Simulation summary

trimethyl(pyrrolidino)silane adsorbed on hydroxylated α-Al2O3(0001), with 15.3 bridging OH per nm², 0.73 intact molecules per nm² by HSE06-D3//r2SCAN+rVV10 (remark: not checked against measurements) => ΔE_ads (negative means binding) -0.99 eV
underdense amorphous InGaZnO₄ of density 4.75 g/cm³, In atom (neighbours O at 2.07, 2.10, 2.10 and 2.44 Å; H at 1.80 Å; nearest metal Ga at 3.05 Å; 1.8 Å from the defect) at interstitial H (charge -1; as H on metal; nearest metals In at 1.8 Å, Ga at 3.0 Å, Ga at 3.0 Å, In at 3.0 Å and Zn at 3.1 Å) by r2SCAN ΔSCF (remark: not checked against measurements; a learned potential made the glass; usually not the lowest form at this charge; without the cell's charged background, about 0.2 eV higher per unit of positive charge) => In 3d BE shift vs. mean In BE of the defect-free film -0.53 eV
tetragonal tantalum phosphide (TaP) [#109], free-standing 0.6 nm diameter [100] nanowire, 6 atoms per unit cell, composition Ta₃P₃, T = 300 K, transport along the wire axis by PBEsol + non-self-consistent spin-orbit coupling on rescaled r2SCAN geometries (remark: not checked against measurements) => ballistic Landauer conductance 3.58 G₀, ballistic conductance per unit cross-sectional area 0.987 ×10¹⁵ S/m², per-area ballistic conductance ratio (G/A)/(G/A)_bulk 27.6, σ/σ_bulk in the constant relaxation time approximation with τ = τ_bulk 33.8
non-crystalline In-Ga oxide of metal composition In:Ga = 1:1, O atom (bonded to 3 Ga at 1.89 to 1.94 Å), quenched sample no. 1, free of defects by r2SCAN (remark: such values missed their lab check; a learned potential made the glass) => ¹⁷O quadrupole coupling C_Q (eQV_zz/h) 6.69 MHz, ηQ 0.30
the gas-phase ion-pair formation e⁻ + WO2(OMe) → WO2⁻ + OCH3⁺ (rearranged) + e⁻ by B2GP-PLYP-D3(BJ)//ωB97X-D3(BJ) (remark: not checked against measurements; spin-contaminated) => 0 K thermochemical threshold energy 10.19 eV
monoclinic O₂Zr [#14], carbon–fluorine complex (C_O–F_O), charge -1, on the O site with 4 Zr at 2.15 to 2.27 Å and the O site with 3 Zr at 2.05 to 2.16 Å, atom: Zr with 5 O at 2.08 to 2.29 Å, 1 C at 2.12 Å and 1 F at 2.35 Å, 2.1 Å from the defect by PBEsol ΔSCF on r2SCAN geometries (remark: such values missed their lab check, which had only other elements) => Zr 3d core-level shift (CLS) referenced to the ideal bulk crystal -1.06 eV
2×1-reconstructed clean Ge(001) surface at +1.5% biaxial in-plane strain, reaction BH3(g) → BH2* + H* (dissociative adsorption) at the two atoms of one dimer (bare Ge and bare Ge), 2.64 nm² simulation cell by rev-vdW-DF2//r2SCAN+rVV10 (remark: r2SCAN+rVV10 missed its lab check on barriers) => transition-state energy relative to the adsorbed state 0.18 eV, transition-state energy relative to the separated reactants -1.02 eV
gaseous YH2(OH), name: dihydrido(hydroxo)yttrium by binary-encounter-Bethe (BEB) theory on Hartree-Fock orbitals with an ωB97M-V threshold (remark: not checked against measurements; Hartree-Fock's electronic state may differ from DFT's) => electron-impact TICS at 10 eV 0.205 Å², electron-impact TICS at 12 eV 0.975 Å², electron-impact TICS at 15 eV 2.25 Å², electron-impact TICS at 20 eV 4.02 Å², electron-impact TICS at 30 eV 5.99 Å², electron-impact TICS at 50 eV 7.30 Å²
Si, germanium–iron complex (Ge_Si–Feᵢ), charge +1, spin 3/2, about Cs symmetry, nucleus: Si with 3 Si at 2.35 Å and 1 Ge at 2.39 Å, 4.62 Å from the atom with the most spin by r2SCAN on HSE06 geometries => atomic spin population (Voronoi partitioning) 0.007 electrons
amorphous In-Ga-Zn oxide (In:Ga:Zn = 2:2:1), O atom (bonded to 1 In and 2 Zn at 1.90 to 2.09 Å), defect-free, quenched sample 7 by r2SCAN (remark: such values missed their lab check; a learned potential made the glass) => ¹⁷O quadrupole coupling C_Q (eQV_zz/h) 5.22 MHz, ηQ 0.76
H-covered silicon (001) surface with 2×1 periodicity, apart from the reaction site, containing one Sb atom in the nearest like top-layer site not bonded to the reaction site, reaction Ge2H6(g) → GeH3* + GeH3* (dissociative adsorption) at the two atoms of one dimer (bare Si and bare Si), no Sb–H bond, A = 2.36 nm² by HSE06-D3(BJ)//r2SCAN+rVV10 (remark: not checked against measurements) => reactant adsorption energy (negative if bound) -0.74 eV, reaction energy ΔE, separated reactants → product -2.91 eV
AlMe3 adsorbed on fluorinated wurtzite ZnO(0001), with 5.6 bridging F per nm², 0.92 intact molecules per nm² by HSE06-D3//r2SCAN+rVV10 (remark: not checked against measurements; the slab has an unscreened polarization field; at best metastable, as a reacted form is lower in r2SCAN+rVV10; a bond of the surface opens) => adsorption energy with respect to half a free trimethylaluminum dimer -1.43 eV
gaseous WF(NH2), name: amidofluorotungsten by PBE0-D3(BJ)//ωB97X-D3(BJ) (remark: a ground state's spin is unsure) => Eel(quintet) − Eel(triplet) -0.26 eV
sinoite (N₂OSi₂), antisite nitrogen on the oxygen sublattice (N_O), charge 0, spin 1/2, about Cs symmetry, nucleus: N with 2 Si at 1.70 Å, part of the defect and with the most spin by HSE06 => ¹⁴N A-tensor eigenvalue of smallest magnitude -11.4 MHz, intermediate-magnitude principal value of the ¹⁴N hyperfine tensor -12.7 MHz, principal ¹⁴N hyperfine coupling constant of largest magnitude 102 MHz, core spin-polarisation contribution to the ¹⁴N Fermi contact term -37.5 MHz
4H-CSi, fluorine substituting for carbon (F_C), 4H polytype, off-center F on the hexagonal C site, charge state +1, free-carrier scattering neglected, defect concentration 1×10²⁰ cm⁻³, directionally averaged by HSE06 (partly with r2SCAN force constants) + T-matrix and Boltzmann transport (remark: the same calculation in r2SCAN missed its lab check on dopants that give free carriers; the defect's scattering is probably a little low; from a small supercell, whose images affect the defect strongly) => κL reduction at 300 K 64 %, defect contribution to the thermal resistivity at 300 K 3.8 m K/kW
Ti-doped InGaZnO₄ (R3m, 25% of In sites substituted, 3.1×10²¹ cm⁻³), Ga and Zn on separate crystal planes, periodically arranged neutral dopants, cell fixed to the undoped r2SCAN one, spin-orbit interaction omitted by TASK on r2SCAN geometries (remark: not checked against measurements; dopant states pin the Fermi level, so the carrier count is an estimate) => VBM energy of the doped crystal relative to the pristine VBM, after alignment at the host cores 0.008 eV, fraction of spectral weight preserved at the valence band edge 98 %, Ti contribution to the valence band maximum 0.1 %, VBM spin splitting (minority − majority) 0.000 eV, host-core-aligned shift of the conduction band minimum (CBM) with doping 0.230 eV, conduction-band-edge spectral weight after doping 73 %